DFT results

the first transition state in the aqueous cleavage of the Ga-O bond of Ga(OH)2(H2O)-OGa(OH)2(H2O) (a cluster model of Ga2O3) by oxalic acid, 3 further explicit waters, etchant at 1 mol/L, a path on which the metal first binds the new group; at this point: Ga-O forms by ωB97M-V/SMD//B3LYP-D4 -> Ga-O Wiberg bond order (bond to the leaving group) 0.44, Ga-O Wiberg bond order (forming bond) 0.21